| Formula | System | Functional | Remark | E(slab with both reactants co-adsorbed) − E(slab) − ΣE(isolated molecules) [eV] | Reaction energy ΔE$_r$ (free reactants → free products) [eV] | Relative energy of the adsorbed product state (separated reactants = 0) [eV] | Combined desorption energy of the two volatile products [eV] |
|---|---|---|---|---|---|---|---|
| amorphous SiO$_2$ with a surface OH density of 4.1 nm⁻² | etch step (*O)Si(OH)3 + H2O(g) + H2O(g) → *OH + H2O(g) + Si(OH)4(g) (H2O breaking the last Si-O back bond, with a second H2O as the proton's relay; once the site has reacted with 2 H2O), initial d(Si-O) = 1.61, 1.61, 1.63, 1.65 Å at the reacting Si, 1.63 Å bond broken, cell area 1.45 nm² | rev-vdW-DF2//r²SCAN+rVV10 | not checked against measurements; one patch of a glass that a learned potential made; one site of one small amorphous model; the surface is metastable, as it has a lower form | -1.33 | 0.64 | -0.86 | 1.50 |